Calculations on Al(dmap)(CH3)2 adsorbed on Al/Cu-terminated η2-CuAl(001) (axes b < c < a) (dmap: 1-dimethylamino-2-propoxide) with rev-vdW-DF2 yield a shortest bond from adsorbate Al to surface Cu of 2.52 Å, a shortest bond from adsorbate Al to surface Al of 2.67 Å, a shortest bond from adsorbate C to surface Al of 2.26 Å, a shortest bond from adsorbate O to surface Al of 1.91 Å, a shortest bond from adsorbate N to surface Al of 2.18 Å and a longest Al-C bond length within the adsorbate of 2.12 Å.